DFT results

We ran r²SCAN on Ba5 Hf1 In3 O18 Ta3 in C2/m, #12 and found that its E_f is -3.00 eV/atom.

We ran a hydrogen-like model (on r²SCAN+rVV10's band mass) on Br_S in S5 Te1 Y4 in C2, #5 (remark: a hydrogen-like estimate) and found that its EC − ED for Br (HSE06) is 0.05 eV and its HSE06 ionization energy of the deepest defect level, measured from the nearer band edge is 0.05 eV.

When Ga1 S2 in P-1, #2 is calculated with r²SCAN+rVV10, the atomic volume is 22.2 Å³/atom.

We ran r²SCAN+rVV10 on In1 S2 Ta1 in P-6m2, #187 and found that its magnetic moment per atom is 0.00 μ_B/atom.

When a (100) slab of Si2 Th1 Y1 in Pmma, #51 is calculated with r²SCAN, the workfunction is 2.92 eV.

When Ir3 Pd1 Si2 in P-4m2, #115 is calculated with r²SCAN, the E_f is -0.59 eV/atom.

We ran r²SCAN on CaYZn4 in Imm2 and found that its magnetic moment per atom is 0.00 μ_B/atom.

When Cu15 Ga1 Pb1 S32 Sn7 Zn8 in P1, #1 is calculated with r²SCANh, the calculated electronic band gap is 1.10 eV.